Compound & Symmetry & Case & Method & d$_{min}$(Ti–Te), q = 0 [angstrom] & off-center displacement of Ti (charge state 0) [angstrom] \\
\hline
ordered Mg$_{0.75}$Cd$_{0.25}$Te & No. 215 & Ti atom occupying a Cd lattice site, atomically ordered alloy & r2SCAN+rVV10 & 2.81 & 0.00 \\